Crystal, Symmetry, Case, Functional, Remark, Magnetic moment [μB per atom]
CrGa, "Pm-3m, no. 221", +1.6% strain applied along the [111] axis, PBEsol, -, 0.00
Au5Cr, "C2/m, no. 12", +1% strain applied along the [001] axis, r2SCAN, -, 0.00
Hf2S5SeV, "Cm, no. 8", under 1 GPa pressure, TM, -, 0.11
Co3Pt2, "P-3m1, no. 164", (0001) in-plane biaxial strain of +0.75%, SOGGA11, -, 1.10
CoNiPdPt, "P2/m, no. 10", -, PBEsol, -, 0.81
Au4Cr3Pt, "P2/m, no. 10", +2.4% strain applied along the [100] axis, PBEsol, -, 0.00
V4Mo3Co, P4/mmm, -, optB86b-vdW+SOC, -, 0.14
MnCN2 (manganese carbodiimide), "P63/mmc, no. 194", -, PBEsol, not the ground state, 1.23
ZrCo5, Cmmm, -, LDA (VWN), -, 0.86
Fe2O5Sr2, "Pbcm, no. 57", -0.8% strain applied along the [010] axis, r2SCAN, -, 1.05
CrSn2O6, P42/mnm, -1.6% uniaxial strain along [110], LDA, -, 0.22
CrCs2F4, "I4/mmm, no. 139", -, r2SCAN, not the ground state, 0.00
AgTi2, "Cmcm, no. 63", -, HISS, -, 0.73
AgCoRh6, "P4/mmm, no. 123", -, PBEsol, not the ground state, 0.00
CrPdSe4, "P2/m, no. 10", -, vdW-DF-cx, -, 0.41
AgAu5Co, "R3m, no. 160", "AFM, alternating (0001) planes", PBEsol, -, 0.00
BEr3Pb, "Pm-3m, no. 221", -, r2SCAN, -, 1.79
TaRuCoGa, P-42m, -, HSE06, -, 0.26
O4TiV, "I-4m2, no. 119", -, PBEsol, -, 0.16
Al2MnO6Ti, "R3, no. 146", -, LC-ωPBE, not the ground state, 0.50
Mn3Si (trimanganese silicide), "P63/mmc, no. 194", -, SCAN+rVV10, not the ground state, 1.26
MnNiZn6, "I4/mmm, no. 139", under 6 GPa pressure, PBEsol, -, 0.00
As2CrK2O8, "Pba2, no. 32", -, PBE+U, -, 0.15
Ti3Co5Al2, P4/mmm, +2.4% biaxial strain in the (001) plane, r2SCAN, doubtful, 0.32